First-principles data

tantalum molybdenum vanadium carbide Ta₂Mo₃VC₃ [#156], fixed Ta₂Nb₃VC₃ cell | BEEF-vdW | density of states within about 0.2 eV of the Fermi level: 0.514 states/eV per atom